With DFT-PBEsol, we obtain for trigonal Cd1 Cl6 Cs1 Tl1 [P312] (under biaxial strain of -1.5% in the (0001) plane) a softest optical mode frequency at q = 0 (negative if unstable) of 43.12 1/cm, an average ε_∞ of 2.991 and a n_∞ (orientational average) of 1.730.
Calculations on monoclinic Pb3 S2 Te3 Zn2 [Cm] with DFT-PBEsol (remark: doubtful) yield a conduction-band effective mass of 0.24 m0.
With DFT-r2SCAN, we obtain for tetragonal ordered Sc0.5Al0.5N [P-4m2] (under biaxial strain of -1% in the (110) plane) a volume per atom of 12.3 Å³/atom.
Calculations on orthorhombic ordered In0.5Al0.5P0.5As0.5 [Pmm2] (under biaxial strain of +2% in the (001) plane) with DFT-r2SCAN yield a strain energy of 6.137 meV per atom and a ⟨σ_∥⟩ (tension positive) of 2.008 GPa.
Calculations on orthorhombic ordered Mg0.4Zn0.6O [Imm2] with DFT (LDA) yield an orientationally averaged effective hole mass (harmonic average) of 1.162 m0.
With TM, we obtain for orthorhombic B4 Ga2 N3 P3 [C222] a computed bandgap energy of 0.42 eV.
Calculations on tetragonal Cu1 Mg3 Pd2 [P4/mmm] with vdW-DF2 (remark: without LO-TO splitting) yield a highest phonon wavenumber at q = 0 (without LO–TO splitting) of 253 1/cm.
With MS-B86bl, we obtain for Si2Ge3C [Imm2] a volume per atom of 18.0 Å³/atom.
With DFT-PBEsol, we obtain for trigonal ordered In0.5Al0.5P [P3m1] (at p = 2 GPa) a softest optical mode frequency at q = 0 (negative if unstable) of 68.45 1/cm, a direction-averaged lattice contribution to the thermal conductivity at room temperature of 34.96 W m-1 K-1, a κ_lat ⊥ c at room temperature of 39.18 W m-1 K-1, a c-axis phonon thermal conductivity κ_ph at room temperature of 26.51 W m-1 K-1 and an average lattice thermal conductivity of the isotopically pure crystal at room temperature of 35.06 W m-1 K-1.
Calculations on tetragonal Ag3 Ni1 [I4/mmm] with DFT-PBEsol yield a ρ_ab (phonon-limited, 300 K) of 3.124 μΩ cm, a c-axis resistivity due to electron-phonon scattering at room temperature of 2.604 μΩ cm, an electron-phonon coupling strength λ of 0.086 and a mean free path l_e of conduction electrons at room temperature of 36.33 nm.
With TM, we obtain for tetragonal Ag3 Cu1 [I4/mmm] a volume per atom of 15.5 Å³/atom.
With DFT-r2SCAN, we obtain for beta-Sn [I41/amd] (-3.6% uniaxial strain along [100], other dimensions held) an electronic DOS in a window of about ±0.2 eV centered on the Fermi energy of 0.418 states/eV per atom, an average band velocity magnitude at E_F of 13.55 10⁵ m/s, an unscreened plasma energy averaged over polarisation directions of 9.184 eV, a ρ_0λ averaged over transport directions of 8.644 10⁻¹⁶ Ω m² and a uniaxial normal stress (compression negative) of -2.854 GPa.
With DFT (LDA), we obtain for BaTa2O6 [P4/mmm] a softest optical mode frequency at q = 0 (negative if unstable) of 69.51 1/cm.
Calculations on tetragonal O8 P1 Sc2 V1 [I-4m2] with PET-MAD-S 1.6 (machine-learned potential) yield a G_H of 66.89 GPa, an E_Hill of 175.4 GPa, a largest normal-mode wavenumber at the simulation cell's Brillouin-zone center of 1008 1/cm, an enthalpy of mixing ΔH_mix from the I41/amd end members ScVO4 and ScPO4 of 1.720 meV per atom, a Poisson's ratio ν_H in the Hill approximation of 0.311 and a polycrystalline longitudinal sound velocity of 8.101 km s⁻¹.
Calculations on Zr3Ti3Al2Si [P-62m] (on the lattice of Zr3Ti3Sn2Si) with HISS yield an electronic DOS in a window of about ±0.2 eV centered on the Fermi energy of 0.576 states/eV per atom.
With PBEsol on HSE06 bands+SOC, we obtain for rock-salt strontium monotelluride [Fm-3m] a 300 K electron mobility averaged over x, y and z of 64.26 cm2/V·s and a hole mobility μ_h at room temperature (averaged over directions) of 45.33 cm2/V·s.